Q: What does r²SCAN give for ZrCu (P-6m2)?
A: The density of states within about 0.2 eV of the Fermi level is 0.882 states/eV per atom and the mean Fermi velocity is 3.552 10⁵ m/s.

Task: estimate the GGA-PBEsol result for Ni4N (P-43m) (+1% equibiaxial strain in (001)).
Answer: volume 10 Å³/atom